DFT results

Within DFT (PBEsol), K3Pr2YS6 [C2/m] is found to have an average distance d_avg from Pr to the 6 nearest atoms of 2.809 Å and an average distance d_avg from Y to the 6 nearest atoms of 2.751 Å.